DFT results

rutile stannic oxide, N on the O site (NO), charge +1, spin 1, about Cs symmetry, nucleus: Sn with 6 O at 2.05 to 2.11 Å, 4.96 Å from the atom with the most spin, mean of 2 alike | r²SCAN on HSE06 geometries (remark: this charge is never the stable one; the isotropic part lacks core polarization) | a<sub>iso</sub>(¹¹⁹Sn) 18.4 MHz | anisotropic part (A∥ − a)/2 of the ¹¹⁹Sn hyperfine interaction -0.83 MHz